trigonal rubidium mercury tin fluoride (Rb4Hg3Sn3F18) (space group P-3) | r²SCAN+rVV10 | calculated Kane energy at the minimum direct band gap 2.36 eV
YOI (space group P4/nmm) | r²SCAN | formation enthalpy -3.0 eV atom⁻¹